GGA-PBEsol predicts that the band of the bend of OH bonded to Si (mixed with the Si-O stretch of O bonded to Hf and Si; one mode per cell) at the reacting site after the step O-Hf(OMe)3* → O-HfH(OMe)2* + H2C=O (earlier: Hf(OMe)4 monomer binds at O-H and loses OMe as MeOH) on α-cristobalite SiO₂(101) with a single-silanol density of 4.9 nm⁻² (in-plane cell area of 1.6 nm²) (remark: not checked against measurements; another conformer than in r2SCAN+rVV10; the product may have lower forms; rough, from few k-points) has an in-plane infrared intensity Ix + Iy per cell of 24 km/mol. r²SCAN+rVV10 predicts that the band of the bend of GeH bonded to Ge and two Si (2 modes per cell) at the reacting site after the step SiH2Cl2(g) → SiHCl2* + H* (at two bonded surface atoms (bare Ge and bare Ge)) on otherwise hydrogen-terminated Si(110) surface (in-plane cell area of 1.3 nm²) (remark: not checked against measurements; the product may have lower forms) has an infrared intensity per cell for polarization perpendicular to the surface of 0.8 km/mol. rev-vdW-DF2 predicts that the band of the bend of OH bonded to Al and Hf (mixed with the Al-C stretch of CH2 bonded to Al and C; the lower in wavenumber of 2 such; one mode per cell) at the reacting site after the step O-H* + AlEt3 → O-AlEt2* + C2H6 on hydroxylated monoclinic HfO2(-111), with 2.3 terminal OH and 2.3 bridging OH per nm² (1.3 nm² cell) (remark: not checked against measurements; the product may have lower forms) has an infrared intensity per cell for polarization perpendicular to the surface of 0.3 km/mol. r²SCAN+rVV10 gives the band of the symmetric Mo-C stretch of CH3 bonded to three Mo (one mode per cell) at the reacting site after the step NMe2* → NMe* + CH3* (earlier: NMe2 is adsorbed alone) on Mo(110) (clean) (in-plane cell area of 1.1 nm²) (remark: not checked against measurements; the product may have lower forms) an infrared intensity per cell for polarization perpendicular to the surface of 0.2 km/mol. GGA-PBEsol predicts that the band of the antisymmetric Si-N stretch of N bonded to Hf and two Si (one mode per cell) at the reacting site after the step N-H* + N-HfCl3* → (N)2HfCl2* + HCl (earlier: HfCl4 binds at N-H and loses Cl as HCl) on (0001) face of beta-Si₃N₄ carrying 6.0 NH₂ sites and 6.0 NH sites per nm² (in-plane cell area of 1.5 nm²) (remark: not checked against measurements; another conformer than in r2SCAN+rVV10; the product may have lower forms) has an infrared intensity per cell for polarization perpendicular to the surface of 45 km/mol. GGA-PBEsol gives the band of the bend of OH bonded to In and Zn (the higher in wavenumber of 2 such; one mode per cell) at the reacting site after the step O-H* + O-AlMe2* → (O)2AlMe* + CH4 (earlier: AlMe3 monomer binds at O-H and loses Me as CH4) on a-InGaZnO₄ surface at a coverage of 6.9 OH/nm² (in-plane cell area of 1.2 nm²) (remark: not checked against measurements; one small patch, and a learned potential made the glass; another conformer than in r2SCAN+rVV10; the product may have lower forms) an infrared intensity per cell for polarization perpendicular to the surface of 1.5 km/mol. r²SCAN+rVV10 predicts that the band of the bend of OH bonded to two Al and Zn (mixed with the bend of OH bonded to two Al; the highest in wavenumber of 3 such; one mode per cell) at the reacting site after the step O-SiMe3* + ZnEt2 → O-ZnEt* + SiMe3Et (earlier: SiMe3(NMe2) binds at O-H and loses NMe2 as HNMe2) on hydroxylated α-Al₂O₃(0001) surface with 15.3 bridging OH groups per nm² (in-plane cell area of 1.4 nm²) (remark: not checked against measurements; the product may have lower forms) has an infrared intensity per cell for polarization perpendicular to the surface of 0.2 km/mol. GGA-PBEsol gives the band of the Mo-O stretch of O bonded to two Ga and Mo (mixed with the Ga-O stretch of O bonded to two Ga and Mo; skeletal bend at Ga bonded to five O; one mode per cell) at the reacting site after the step MoO2Cl2 → MoO2Cl* + Cl* on bare beta-Ga₂O₃ (010) (in-plane cell area of 1.4 nm²) (remark: not checked against measurements; other bonds also changed, which the equation doesn't show; the product may have lower forms) an infrared intensity per cell for polarization perpendicular to the surface of 18 km/mol. r²SCAN+rVV10 gives the band of the C-O stretch of CO bonded to Ru (mixed with the C-O stretch of CO bonded to Al; the higher in wavenumber of 2 such; one mode per cell) at the reacting site after the step Ru(dmbd)(CO)3 → Ru(dmbd)(CO)2* + CO* (dmbd = 2,3-dimethylbutadiene) on Al(111) (clean) (in-plane cell area of 1.1 nm²) (remark: not checked against measurements; the product may have lower forms) an infrared intensity per cell for polarization perpendicular to the surface of 160 km/mol. GGA-PBEsol gives the band of the skeletal bend at Mo bonded to Cl and three O (one mode per cell) at the reacting site after the step O-H* + MoO2Cl2 → O-MoO2Cl* + HCl on Si₀.₅Ge₀.₅(100) with OH at each dimer's Si site and H at its Ge site, arranged on alternate sides of the dimer row (in-plane cell area of 1.2 nm²) (remark: not checked against measurements; one random arrangement of the alloy; the product may have lower forms; rough, from few k-points) an in-plane infrared intensity Ix + Iy per cell of 14 km/mol. rev-vdW-DF2 gives the band of the C-C stretch of CH bonded to two C and Ru (the lower in wavenumber of 2 such; 2 modes per cell) at the reacting site after the step RuCp2 → C10H9Ru* + H* (RuCp2 dissociates at a C-H bond of a ring) on O/Ir(111) at θ = 1/4 ML, fcc hollow sites, (2×2) (in-plane cell area of 1.0 nm²) (remark: not checked against measurements; the product may have lower forms) an infrared intensity per cell for polarization perpendicular to the surface of 0.5 km/mol. r²SCAN+rVV10 gives the band of the antisymmetric Mo-O stretch of O bonded to Mo and W (mixed with the W-O stretch of O bonded to Mo and W; one mode per cell) at the reacting site after the step MoO2Cl2 → MoO2Cl* + Cl* on adsorbate-free monoclinic WO₃(001) (in-plane cell area of 1.1 nm²) (remark: not checked against measurements; the product may have lower forms; less sure, as it couples to atoms that were held) an infrared intensity per cell for polarization perpendicular to the surface of 100 km/mol. rev-vdW-DF2 gives the band of the antisymmetric C-H stretch of CH3 bonded to N (the higher in wavenumber of 2 such; one mode per cell) at the reacting site after the step SiMe3(NMe2) → SiMe3* + NMe2* on adsorbate-free monoclinic ZrO₂(1̄11) (in-plane cell area of 1.3 nm²) (remark: not checked against measurements; the product may have lower forms) an infrared intensity per cell for polarization perpendicular to the surface of 3.2 km/mol. rev-vdW-DF2 gives the band of the Ga-N stretch of NH2 bonded to Ga and Hf (mixed with the Ga-N stretch of NH bonded to Ga and Hf; Hf-N stretch of NH bonded to Ga and Hf; one mode per cell) at the reacting site after the step N-H* + HfCl4 → N-HfCl3* + HCl on GaN(10-10), with one NH2 on each top Ga and one H on each top N (1.0 nm² cell) (remark: not checked against measurements; the product may have lower forms) an infrared intensity per cell for polarization perpendicular to the surface of 14 km/mol.